DFT results

crystal & symmetry & case & theory & remark & nearest-neighbour H–Y distance, charge state -3 [Å] & hydrogen displacement from the lattice site in the -3 charge state [Å] \\
\hline
cubic Y2O3 & No. 206 & H-on-O substitution & DD-RSH-CAM & this charge state isn't settled & 2.29 & 2.32 \\